Within r2SCAN+rVV10, the zirconium molybdenum oxide ZrMo2O8 (C2/m) is found to have a lattice thermal conductivity along a at 300 K by the Boltzmann equation in r2SCAN of 1.97 W/(m K), a lattice thermal conductivity along b at 300 K by the Boltzmann equation in r2SCAN of 2.56 W/(m K), a lattice thermal conductivity along c at 300 K by the Boltzmann equation in r2SCAN of 1.46 W/(m K), a free path beyond which half of the heat is carried at 300 K by the Boltzmann equation in r2SCAN of 5.9 nm, a mean lattice thermal conductivity with one isotope of each element at 300 K by the Boltzmann equation in r2SCAN of 2.00 W/(m K) and a share of the heat-carrying phonons' scattering that is by four-phonon collisions at 300 K by the Boltzmann equation in r2SCAN of 27.0 %. Within r2SCAN+rVV10, Janus SnSeS (P3m1) is found to have a lattice thermal conductivity along a at 300 K by the Boltzmann equation in r2SCAN of 11.95 W/(m K), a lattice thermal conductivity along b at 300 K by the Boltzmann equation in r2SCAN of 11.95 W/(m K), a lattice thermal conductivity along c at 300 K by the Boltzmann equation in r2SCAN of 1.87 W/(m K), a free path beyond which half of the heat is carried at 300 K by the Boltzmann equation in r2SCAN of 54.4 nm, a mean lattice thermal conductivity with one isotope of each element at 300 K by the Boltzmann equation in r2SCAN of 8.73 W/(m K) and a share of the heat-carrying phonons' scattering that is by four-phonon collisions at 300 K by the Boltzmann equation in r2SCAN of 5.0 %. Within r2SCAN meta-GGA, Al2Cu2TeS3 (C2) is found to have a lattice thermal conductivity along a at 300 K by the Boltzmann equation in r2SCAN of 6.34 W/(m K), a lattice thermal conductivity along b at 300 K by the Boltzmann equation in r2SCAN of 4.99 W/(m K), a lattice thermal conductivity along c at 300 K by the Boltzmann equation in r2SCAN of 5.93 W/(m K), a free path beyond which half of the heat is carried at 300 K by the Boltzmann equation in r2SCAN of 167.7 nm, a mean lattice thermal conductivity with one isotope of each element at 300 K by the Boltzmann equation in r2SCAN of 5.79 W/(m K) and a share of the heat-carrying phonons' scattering that is by four-phonon collisions at 300 K by the Boltzmann equation in r2SCAN of 12.9 %. Within r2SCAN meta-GGA, the scandium thallium phosphide Sc2TlP (R-3m) (remark: without scattering by electrons; metallic, and in good metals electrons carry most of the heat; the lattice part leaves out scattering by electrons, so may be too high) is found to have a lattice thermal conductivity along a at 300 K by the Boltzmann equation in r2SCAN of 3.75 W/(m K), a lattice thermal conductivity along b at 300 K by the Boltzmann equation in r2SCAN of 3.75 W/(m K), a lattice thermal conductivity along c at 300 K by the Boltzmann equation in r2SCAN of 4.62 W/(m K), a mean lattice thermal conductivity with one isotope of each element at 300 K by the Boltzmann equation in r2SCAN of 4.04 W/(m K) and a lattice thermal conductivity in its best direction at 300 K by the Boltzmann equation in r2SCAN of 4.62 W/(m K). Within r2SCAN meta-GGA, Na3GeTaSi3O12 (Cc) is found to have a lattice thermal conductivity along a at 300 K by the Boltzmann equation in r2SCAN of 1.42 W/(m K), a lattice thermal conductivity along b at 300 K by the Boltzmann equation in r2SCAN of 1.24 W/(m K), a lattice thermal conductivity along c at 300 K by the Boltzmann equation in r2SCAN of 1.23 W/(m K), a free path beyond which half of the heat is carried at 300 K by the Boltzmann equation in r2SCAN of 5.2 nm, a mean lattice thermal conductivity with one isotope of each element at 300 K by the Boltzmann equation in r2SCAN of 1.27 W/(m K) and a share of the heat-carrying phonons' scattering that is by four-phonon collisions at 300 K by the Boltzmann equation in r2SCAN of 21.0 %. Within r2SCAN+rVV10, AlSiTe3 (P-31m) is found to have a lattice thermal conductivity along a at 300 K by the Boltzmann equation in r2SCAN of 6.56 W/(m K), a lattice thermal conductivity along b at 300 K by the Boltzmann equation in r2SCAN of 6.56 W/(m K), a lattice thermal conductivity along c at 300 K by the Boltzmann equation in r2SCAN of 1.13 W/(m K), a free path beyond which half of the heat is carried at 300 K by the Boltzmann equation in r2SCAN of 53.7 nm, a mean lattice thermal conductivity with one isotope of each element at 300 K by the Boltzmann equation in r2SCAN of 4.90 W/(m K) and a share of the heat-carrying phonons' scattering that is by four-phonon collisions at 300 K by the Boltzmann equation in r2SCAN of 7.0 %. TiLaSbO6 (P312) was studied in r2SCAN meta-GGA, where its lattice thermal conductivity along a at 300 K by the Boltzmann equation in r2SCAN equals 5.30 W/(m K), its lattice thermal conductivity along b at 300 K by the Boltzmann equation in r2SCAN equals 5.30 W/(m K), its lattice thermal conductivity along c at 300 K by the Boltzmann equation in r2SCAN equals 4.29 W/(m K), its free path beyond which half of the heat is carried at 300 K by the Boltzmann equation in r2SCAN equals 15.6 nm, its mean lattice thermal conductivity with one isotope of each element at 300 K by the Boltzmann equation in r2SCAN equals 4.98 W/(m K) and its share of the heat-carrying phonons' scattering that is by four-phonon collisions at 300 K by the Boltzmann equation in r2SCAN equals 4.4 %. SnZnCuAgTe4 (I-4) was studied in r2SCAN+rVV10 (remark: without scattering by electrons), where its lattice thermal conductivity along a at 300 K by the Boltzmann equation in r2SCAN equals 3.62 W/(m K), its lattice thermal conductivity along b at 300 K by the Boltzmann equation in r2SCAN equals 3.62 W/(m K), its lattice thermal conductivity along c at 300 K by the Boltzmann equation in r2SCAN equals 2.99 W/(m K), its mean lattice thermal conductivity with one isotope of each element at 300 K by the Boltzmann equation in r2SCAN equals 3.44 W/(m K) and its lattice thermal conductivity in its best direction at 300 K by the Boltzmann equation in r2SCAN equals 3.62 W/(m K). Within r2SCAN meta-GGA, ordered Sr0.25Ca0.75O (Pm-3m) is found to have a lattice thermal conductivity along a at 300 K by the Boltzmann equation in r2SCAN of 10.97 W/(m K), a lattice thermal conductivity along b at 300 K by the Boltzmann equation in r2SCAN of 10.97 W/(m K), a lattice thermal conductivity along c at 300 K by the Boltzmann equation in r2SCAN of 10.97 W/(m K), a free path beyond which half of the heat is carried at 300 K by the Boltzmann equation in r2SCAN of 71.3 nm, a mean lattice thermal conductivity with one isotope of each element at 300 K by the Boltzmann equation in r2SCAN of 11.05 W/(m K) and a share of the heat-carrying phonons' scattering that is by four-phonon collisions at 300 K by the Boltzmann equation in r2SCAN of 9.3 %. Within r2SCAN meta-GGA, the sodium cadmium indium telluride NaCd2InTe4 (I-42m) is found to have a lattice thermal conductivity along a at 300 K by the Boltzmann equation in r2SCAN of 1.47 W/(m K), a lattice thermal conductivity along b at 300 K by the Boltzmann equation in r2SCAN of 1.47 W/(m K), a lattice thermal conductivity along c at 300 K by the Boltzmann equation in r2SCAN of 1.38 W/(m K), a free path beyond which half of the heat is carried at 300 K by the Boltzmann equation in r2SCAN of 37.6 nm, a mean lattice thermal conductivity with one isotope of each element at 300 K by the Boltzmann equation in r2SCAN of 1.45 W/(m K) and a share of the heat-carrying phonons' scattering that is by four-phonon collisions at 300 K by the Boltzmann equation in r2SCAN of 25.3 %. Within r2SCAN+rVV10, Cd2ZnTe2Se (Cmc21) is found to have a lattice thermal conductivity along a at 300 K by the Boltzmann equation in r2SCAN of 3.29 W/(m K), a lattice thermal conductivity along b at 300 K by the Boltzmann equation in r2SCAN of 3.48 W/(m K), a lattice thermal conductivity along c at 300 K by the Boltzmann equation in r2SCAN of 3.76 W/(m K), a free path beyond which half of the heat is carried at 300 K by the Boltzmann equation in r2SCAN of 147.3 nm, a mean lattice thermal conductivity with one isotope of each element at 300 K by the Boltzmann equation in r2SCAN of 3.54 W/(m K) and a share of the heat-carrying phonons' scattering that is by four-phonon collisions at 300 K by the Boltzmann equation in r2SCAN of 20.3 %. Within r2SCAN meta-GGA, wurtz-stannite GaCd2AgS4 is found to have a lattice thermal conductivity along a at 300 K by the Boltzmann equation in r2SCAN of 1.99 W/(m K), a lattice thermal conductivity along b at 300 K by the Boltzmann equation in r2SCAN of 1.84 W/(m K), a lattice thermal conductivity along c at 300 K by the Boltzmann equation in r2SCAN of 2.11 W/(m K), a free path beyond which half of the heat is carried at 300 K by the Boltzmann equation in r2SCAN of 82.9 nm, a mean lattice thermal conductivity with one isotope of each element at 300 K by the Boltzmann equation in r2SCAN of 1.99 W/(m K) and a share of the heat-carrying phonons' scattering that is by four-phonon collisions at 300 K by the Boltzmann equation in r2SCAN of 24.3 %.